DFT results

r2SCAN+D3(BJ) gives Ga2AlInTeSeS2 (Cm) (remark: doubtful: it includes the strain energy of another functional's geometry) a mixing enthalpy with respect to P3m1 Ga$_2$AlInSe$_2$S$_2$ and P3m1 Ga$_2$AlInTe$_2$S$_2$ of 1.851 meV/atom.